FeCa4O6 in R-3c, no. 167; hybrid DFT (HSE06); theoretical smallest valence-to-conduction band separation at the same k-point: 2.83 eV
iridarsenite (IrAs2); hybrid DFT (HSE06); theoretical smallest valence-to-conduction band separation at the same k-point: 1.58 eV